DFT results

PBEsol gives GeSSe (space group Cc, no. 9) a bulk modulus of 19 GPa.

LDA predicts that CsCl-type cobalt monoaluminide (+3% shear deformation between [001] and [110]) (remark: without LO-TO splitting) has a top optical phonon of 375 cm-1.

PBEsol gives C5Si4Sn (space group P3m1, no. 156) a volume of 11.4 Å³/atom.

HISS predicts that HfNi5 (space group Cmmm, no. 65) (+1.5% equibiaxial strain in (100)) has a volume of 11.9 Å³/atom.